r2SCAN gives a vanadium-on-strontium substitution in tausonite (STO) a net atomic charge of V from Bader analysis, defect charge state +3 of 2.29 e, a net atomic charge of V from Bader analysis, defect charge state +2 of 2.10 e, a net atomic charge of V from Bader analysis, defect charge state +1 of 1.88 e and a net atomic charge of V from Bader analysis, defect charge state 0 of 1.58 e.